Simulation summary

| crystal | space group | functional | C_abs/V of a small sphere in water (400–700 nm) [μm²/μm³] | C_abs/V of a small sphere in water (700–1350 nm) [μm²/μm³] |
|---|---|---|---|---|
| LaYRhZn | F-43m, no. 216 | r²SCAN | 17 | 8.4 |